At the r2SCAN level, HfAu9 (space group #12) shows a magnetic moment of 0.00 μB per atom. According to r2SCAN, CaHo2MgSe4 (space group #139) (remark: 4f moments left out) has a magnetic moment of 0.00 μB per atom. According to r2SCAN, calcite-type indium orthoborate (space group #167) has a magnetic moment of 0.00 μB per atom. At the PBEsol level, LiScIr4Si4 (space group P4/mmm) shows a magnetic moment of 0.00 μB per atom.